compound	system	method	remark	result
bare W(110)	band of the antisymmetric C-H stretch of CH3 bonded to Si and W (2 modes per cell) at the reacting site after the step SiMe3(NMe2) → SiMe3* + NMe2*, 1.1 nm² cell	r2SCAN+rVV10	the product may have lower forms	mean bond length ⟨r⟩ of the stretching bonds 1.094 Å; Cartesian force constant of the bonded pair projected onto the bond axis 30.3 eV/Å²
Si(110) slab with H atoms on the remaining surface sites	band of the antisymmetric Ge-Cl stretch of Cl bonded to Ge (2 modes per cell) at the reacting site after the step GeCl4(g) → GeCl3* + Cl* (at two bonded surface atoms (bare Si and bare Si)), 1.3 nm² cell	DFT-PBEsol	the product may have lower forms	mean bond length ⟨r⟩ of the stretching bonds 2.164 Å
bare Ir(111) surface	band of the antisymmetric C-H stretch of CH3 bonded to Al (2 modes per cell) at the reacting site before the step Cl* + AlMe2* → AlMe2Cl (earlier: AlMe2Cl monomer dissociates at its bond to Cl), 1.0 nm² cell	rev-vdW-DF2	-	mean bond length ⟨r⟩ of the stretching bonds 1.103 Å
OH-terminated α-cristobalite SiO<sub>2</sub>(101) with 4.9 single Si-OH groups per nm²	band of the Si-O stretch of OH bonded to Hf and Si (one mode per cell) at the reacting site after the step O-HfCl3* + tBuOH → O-HfCl2(OtBu)* + HCl (earlier: HfCl4 binds at O-H and loses Cl as HCl), 1.6 nm² cell	r2SCAN+rVV10	the product may have lower forms	mean bond length ⟨r⟩ of the stretching bonds 1.671 Å; Cartesian force constant of the bonded pair projected onto the bond axis 19.2 eV/Å²
hydroxylated α-Al2O3(0001), with 15.3 bridging OH per nm²	band of the symmetric C-H stretch of CH3 bonded to Si (3 modes per cell) at the reacting site before the step O-SiMe3* + AlMe3 → O-AlMe2* + SiMe4 (earlier: SiMe3(NMe2) binds at O-H and loses NMe2 as HNMe2), 1.4 nm² cell	rev-vdW-DF2	-	mean bond length ⟨r⟩ of the stretching bonds 1.104 Å
β-Si<sub>3</sub>N<sub>4</sub>(0001) functionalized with NH<sub>2</sub> at 6.0/nm² and NH at 6.0/nm²	band of the N-H stretch of hydrogen-bonded NH bonded to two Si (the lower in wavenumber of 2 such; one mode per cell) at the reacting site after the step N-H* + SiCl4 → N-SiCl3* + HCl, 1.5 nm² cell	r2SCAN+rVV10	the product may have lower forms	mean bond length ⟨r⟩ of the stretching bonds 1.042 Å; Cartesian force constant of the bonded pair projected onto the bond axis 29.7 eV/Å²; HB length (H...N) 1.78 Å
bare Rh(111) surface	band of the C-C stretch of CH bonded to two C and Rh (mixed with the bend of CH bonded to two C and Rh; the highest in wavenumber of 3 such; 2 modes per cell) at the reacting site after the step RuCp2 → Ru(C5H5)* + C5H5*, 1.0 nm² cell	rev-vdW-DF2	the product may have lower forms	mean bond length ⟨r⟩ of the stretching bonds 1.464 Å
bare Cu(111) surface	band of the C-C stretch of CH bonded to two C (mixed with the C-C stretch of CH bonded to two C and Cu; bend of CH bonded to two C and Cu; one mode per cell) at the reacting site after the step RuCp2 → Ru(C5H5)* + C5H5*, 0.9 nm² cell	r2SCAN+rVV10	the product may have lower forms	mean bond length ⟨r⟩ of the stretching bonds 1.423 Å; Cartesian force constant of the bonded pair projected onto the bond axis 26.7 eV/Å²; participation of the named motion in the band 41 %
p(2×2) buckled-dimer reconstruction of clean Ge(100)	band of the Ge-O stretch of O bonded to Ge and Mo (one mode per cell) at the reacting site after the step MoO2Cl* → MoO2* + Cl* (earlier: MoO2Cl2 dissociates at its bond to Cl), 1.3 nm² cell	r2SCAN+rVV10	the product may have lower forms	mean bond length ⟨r⟩ of the stretching bonds 1.871 Å; Cartesian force constant of the bonded pair projected onto the bond axis 10.2 eV/Å²
hydroxylated hexagonal La2O3(0001), with 10.0 OH per nm²	band of the Si-O stretch of O bonded to three La and Si (mixed with the symmetric La-O stretch of O bonded to three La and Si; one mode per cell) at the reacting site after the step O-H* + SiMe3(NMe2) → O-SiMe3* + HNMe2, 1.2 nm² cell	DFT-PBEsol	one of several forms of this termination; the product may have lower forms	mean bond length ⟨r⟩ of the stretching bonds 1.638 Å
AlN(10-10), with one OH on each top Al and one H on each top N	band of the O-H stretch of weakly hydrogen-bonded OH bonded to Al (4 modes per cell) at the reacting site before the step O-H* + HfCl4 → O-HfCl3* + HCl, 0.9 nm² cell	rev-vdW-DF2	-	mean bond length ⟨r⟩ of the stretching bonds 0.976 Å
amorphous InGaZnO4 with 6.9 OH per nm²	band of the O-H stretch of hydrogen-bonded OH bonded to two Zn (mixed with the O-H stretch of hydrogen-bonded OH bonded to In and Zn; one mode per cell) at the reacting site before the step O-H* + O-SiH2(NEt2)* → (O)2SiH2* + HNEt2 (earlier: SiH2(NEt2)2 binds at O-H and loses NEt2 as HNEt2), 1.2 nm² cell	DFT-PBEsol	one small patch, and a learned potential made the glass	mean bond length ⟨r⟩ of the stretching bonds 0.989 Å